Simulation summary

We ran r2SCAN+rVV10 on the reaction SiH4(g) → SiH3* + H* (dissociative adsorption) at the two atoms of one dimer (bare Ge and bare Ge) on clean Ge0.875Sn0.125(001)-2×1, strained to the lattice of Ge (−1.9%) (2.56 nm² cell) (remark: one random arrangement of the alloy) and found that its Si-Ge internuclear distance across the new bond in the optimized product structure is 2.37 Å and its H-Ge internuclear distance across the new bond in the optimized product structure is 1.54 Å.

When the band of the rock of CH3 bonded to N (mixed with the antisymmetric deformation of CH3 bonded to N; the highest in wavenumber of 3 such; 3 modes per cell) at the reacting site after the step Ge-H* + Hf(NMe2)4 → Ge-Hf(NMe2)3* + HNMe2 on Ge(100)-(2×1), with one H on each dimer atom (1.3 nm² cell) is calculated with r2SCAN+rVV10 (remark: not checked against measurements; this method's intensities are noisy on Si and Ge, and weak ones by twofold or more; the product may have lower forms), the per-cell infrared absorption intensity for light polarized normal to the surface is 16 km/mol.

When Ta-doped Σ5 (210)[001] symmetric tilt grain boundary in fcc Cu (replacing Cu, 3.5 solute atoms per nm²) is calculated with PBEsol + Landauer transport (remark: the same calculation in r2SCAN missed its lab check on pure metals' clean boundaries; may not be converged), the added area-specific resistance vs. the undoped boundary is 0.536 fΩ m², the RA product is 0.675 fΩ m², the mean electron reflection probability is 43.9 % and the areal Landauer conductance is 0.6506 ×10¹⁵ S/m².

We ran LAK on r2SCAN geometries on SiGe (F-43m) with Bi on 6.25% of the Ge sites (1.5×10²¹ cm⁻³) (ordered alloy, periodic array of neutral dopants, at the undoped r2SCAN lattice, no spin-orbit coupling) (remark: not checked against measurements) and found that its Ω_cell × rms electron–dopant matrix element M_kk′ for k and k′ 1.13 Å⁻¹ apart at 0.07 eV from the band edge is 120 eV Å³.

When the reaction Zr(NMe2)4 → Zr(NMe2)3* + NMe2* (with further changes of bonds; Zr(NMe2)4 = tetrakis(dimethylamido)zirconium) on Cu2O(100) with 5.6 bridging OH/nm² (model of native copper oxide) (in-plane cell area 1.43 nm²) is calculated with rev-vdW-DF2//r2SCAN+rVV10 (remark: r2SCAN+rVV10 missed its lab check on barriers; crowded by its periodic images; includes a rearrangement of the surface; the saddle may be that of another motion), the activation energy E_a referenced to the adsorbed state is 0.54 eV.

We ran PBEsol on HSE06 geometries on the point defect Cu_Ga in β-Ga2O3 (space group C2/m) (charge +1, spin 3/2, on the Ga site with 6 O at a mean 2.00 Å, about Cs symmetry, nucleus: O with 2 Ga at 1.84 to 1.94 Å and 1 Cu at 1.95 Å, 1.95 Å from the atom with the most spin, mean of 2 alike) (remark: not a gapped ground state in this method) and found that its isotropic hyperfine parameter a for ¹⁷O is -18.4 MHz, its anisotropic part b of the ¹⁷O hyperfine interaction (A∥ = a_iso + 2b) is -9.18 MHz, its ¹⁷O nuclear quadrupole coupling e²Qq/h is 6.08 MHz and its Voronoi spin population of the atom is 0.192 electrons.

When the point defect Au_Si in beta-Si3N4 (net spin moment: 0 μB for charge -1, 1 μB for charge -2, metastable defect configuration for charge -2) is calculated with HISS (remark: the spin is unsure; a lower electronic state was found; such values missed their lab check), the Franck–Condon shift d_FC in charge state -1, from the geometry of charge state -2 is 0.92 eV, the Huang-Rhys parameter for charge state -1, from the relaxed geometry of charge state -2 is 38, the effective phonon energy ħΩ in charge state -1, along the -1/-2 configuration coordinate is 20 meV, the Franck–Condon shift d_FC in charge state -2, from the geometry of charge state -1 is 0.80 eV, the Huang-Rhys parameter for charge state -2, from the relaxed geometry of charge state -1 is 35 and the effective phonon energy ħΩ in charge state -2, along the -1/-2 configuration coordinate is 18 meV.

When cyclo[CCHCHCHCH] adsorbed on W(110) is calculated with r2SCAN+rVV10//rev-vdW-DF2 (remark: the same calculation in rev-vdW-DF2 missed its lab check), the ΔE_form (ref. CH4(g) and H2(g)) is 4.36 eV.

We ran LAK on LuCoC2 (space group Amm2) (crystal structure from r²SCAN, cell edges a, b, c in order of increasing length) and found that its average carrier speed at the Fermi level is 3.06 ×10⁵ m/s.

We ran PBEsol on r2SCAN+rVV10 geometries on a (001) superlattice of rutile TiO2 and SiO2 (3 and 1 cation planes in turn, stress-free, space group Amm2, the ideal rutile cell's axes a ≤ b) (remark: this method missed its lab check) and found that its optical relative permittivity parallel to a is 6.22, its ε_∞ along b is 6.22 and its clamped-ion dielectric constant in the c direction is 7.48.

We ran HSE06 ΔSCF on r2SCAN geometries on a Ge_Si-O_i pair in Si (charge 0, atom: Si with 1 O at 1.61 Å, 2 Si at 2.32 Å and 1 Ge at 2.37 Å, 1.6 Å from the defect) (remark: such values missed their lab check; one k-point can split like atoms by about 0.3 eV; the frozen core may make Si's shifts 10 to 20% too large) and found that its Si 2p BE shift vs. pristine crystal is 0.57 eV.

We ran optB88-vdW//rev-vdW-DF2 on AlCl3* dissociation to AlCl2* + Cl* on the Al3Sc(111) surface exposing both Al and Sc (remark: the same calculation in rev-vdW-DF2 missed its lab check) and found that its activation energy (E_a) relative to the adsorbed reactant state is 0.09 eV and its transition-state energy referenced to the vapour-phase reactant is -1.75 eV.

We ran HSE06 on r2SCAN+rVV10 geometries on monoclinic HfO2, space group P21/c, doped with gadolinium (6.25% of cation sites) and containing 1.56% compensating oxygen vacancies (no applied stress, one SQS realization with cell contents Hf30Gd2O63) (remark: not checked against measurements; 4f levels left out) and found that its theoretical energy gap (counting any defect levels) is 5.4 eV.

We ran transition-state theory on HSE06-D3(BJ)//r2SCAN+rVV10 with a ωB97M-V cluster correction on the etch step (*O)2SiF2 + H2O(g) + H2O(g) → (*O)SiF2(OH) + *OH + H2O(g) (H2O breaking the Si-O back bond, with a second H2O as the proton's relay; once the site has reacted with 1 HF) on a-SiO2 with 4.1 surface OH sites per nm² (Si site with initial bond lengths Si-F 1.57, 1.58 Å and Si-O 1.60, 1.61 Å, breaking the 1.61 Å bond, 1.45 nm² cell) (remark: r2SCAN+rVV10 missed its lab check on barriers; one patch of a glass that a learned potential made; one site of one small amorphous model; the surface is metastable, as it has a lower form) and found that its log10 of the rate constant in s⁻¹ for reaction from the adsorbed state at 25 °C is -5.4, its log10 of the rate constant in s⁻¹ for reaction from the adsorbed state at 250 °C is 1.4 and its log10 of the rate constant in s⁻¹ for reaction from the adsorbed state at 600 °C is 4.9.

When the reaction H(g) + NH2* → NH* + H2(g) (abstraction by a radical) at a surface Si atom on otherwise H-covered 4H-SiC(0001) (a neighbouring Si bears H, 0.98 nm² cell) is calculated with RPBE//r2SCAN+rVV10 (remark: not checked against measurements), the net reaction energy including product desorption, from separated reactants to separated products is 0.20 eV.

When a Zn atom (bonded to 5 O at 1.96 to 2.18 Å) in amorphous In-Ga-Zn oxide (In:Ga:Zn = 1:1:4) (defect-free, quenched sample 4) is calculated with LAK on r2SCAN geometries (remark: such values missed their lab check; a learned potential made the glass), the nuclear quadrupole coupling constant C_Q of ⁶⁷Zn is -18.7 MHz.